Simulation summary

MgO [Fm-3m], Pd on Mg's site, charge -1, spin 1/2, about D4h symmetry, nucleus: Mg with 6 O at 1.99 to 2.12 Å, 4.23 Å from the atom with the most spin, mean of 4 alike
functional: r²SCAN on HSE06 geometries
C_Q(²⁵Mg): -5.52 MHz
Voronoi atomic spin population ρ: 0.005 electrons

theta-Al2O3, complex formed by H at an interstitial site and a Mg atom occupying an Al lattice site, charge +1, spin 1/2, on the Al site with 6 O at a mean 1.93 Å, about C1 symmetry, nucleus: Mg with 6 O at 1.94 to 2.17 Å, part of the defect, 2.11 Å from the atom with the most spin
functional: r²SCAN on HSE06 geometries
remark: HSE06, which gave the structure, may spread the hole too far
C_Q(²⁵Mg): -10.4 MHz
Voronoi atomic spin population ρ: -0.004 electrons